DFT results

1. rhombohedral Al2CO (R-3m, no. 166): r2SCAN (remark: without LO-TO splitting) highest Γ-point phonon frequency 789 cm⁻¹
2. tetragonal TaAu3 (I4/mmm, no. 139): SevenNet-l3i5 (machine-learned potential) volume 17.7 Å³/atom